With r²SCAN ΔSCF on r²SCAN+rVV10 geometries, we obtain for a Cl atom (bonded to W, and to Si of the surface; one of 2 alike) of intact adsorbed WCl5 on clean (010) face of orthorhombic NiSi (Pnma, shortest axis b) (coverage 0.89 × 10¹⁴ cm⁻²) (remark: its lab check passed, but had no case like this; the thin slab distorts; the surface is metastable, as it has a lower form; at best metastable, as a reacted form is lower) an E_B(Cl 2p3/2) (E_F = 0, calibrated to one experimental line) of 199.13 eV. With rev-vdW-DF2, we obtain for the reaction Co(tmeda)Cl2* → Co(CH3N(CH2)CH2CH2N(CH3)CH3)Cl2* + H* on Si-terminated CoSi2(111) precovered with 8.1 Cl per nm² (1.49 nm² cell, tmeda: tetramethylethylenediamine) (remark: this method missed its lab check on clean surfaces' barriers; the barrier may be far too high, as the path may not begin at the reactant's lowest pose; the surface itself rearranges; the clean surface was searched harder than the layer; it binds differently on the clean surface) a transition-state energy relative to that on the clean surface, both referenced to the gas phase of 2.45 eV. Calculations on a C atom (bonded to 3 H and C) of intact adsorbed EtOH on fluorinated anatase TiO2 (101), terminal F density 5.2 nm⁻², bridging F density 5.2 nm⁻² (coverage 0.86 × 10¹⁴ cm⁻²) with r²SCAN ΔSCF on r²SCAN+rVV10 geometries (remark: its lab check passed, but had no case like this) yield an E_B(C 1s) (adsorbate-free surface E_vac = 0, calibrated to one experimental line) of 291.23 eV. Calculations on a free-standing 0.45 nm thick (001) film of Cu3Al in Pmmn (with the a axis shorter than b, 4 atomic layers, both faces Al/Cu-terminated and cut 0.77 Å above the next Cu layer, 300 K, current along [100]) with r2SCAN meta-GGA (remark: not checked against measurements) yield a width-normalized ballistic conductance of 6.63 G₀/nm, a Sharvin conductance per unit cross section G_Sh/A of 1.15 ×10¹⁵ S/m², a bulk-normalized ballistic conductance per area of 1.09 and a relative conductivity σ/σ_bulk (constant-τ approximation, same τ for both) of 0.983.